Computed values

## Mg-La-Y compound MgLa₃Y₂ in P4/mmm, tetragonal
r²SCAN results
remark: doubtful: it relaxed to a cell whose proportions differ from the given one's by over 8%; without LO-TO splitting
top optical phonon: 203 cm⁻¹

## CdVO₃ (cadmium vanadium oxide) in Cmcm, orthorhombic
r²SCAN results
remark: without LO-TO splitting
top optical phonon: 959 cm⁻¹